Simulation summary

At the r2SCAN level, the (1 3 -1) face of mercury(I) tungstate (Hg2WO4) (C2/c) shows a surface energy of 0.34 J/m².
At the r2SCAN level, GaZnLiGeP2S2 (P-42_1m) (temperature: 300) shows a lattice thermal conductivity along c at 300 K by the Boltzmann equation in r2SCAN of 5.97 W/(m K).
At the rev-vdW-DF2 level, Au7Cs3 (P-1) shows an energy of formation of -0.24 eV per atom.
According to r2SCAN, the (101) surface of Na5(CN2)2(N3) (I4/mmm) (remark: may be polar) has a surface energy of 0.73 J/m².